ThMo2O8 in I4/m / r2SCAN meta-GGA / shear modulus G: 26 GPa / Young's modulus (Y): 61 GPa
YAl3N4 in Cm / r2SCAN+rVV10 / shear modulus G: 63 GPa / Young's modulus (Y): 167 GPa
Mg2Cu in Fddd / r2SCAN meta-GGA / shear modulus G: 33 GPa / Young's modulus (Y): 83 GPa
Mn2GaO6 in Pnnm / r2SCAN meta-GGA / shear modulus G: 93 GPa / Young's modulus (Y): 244 GPa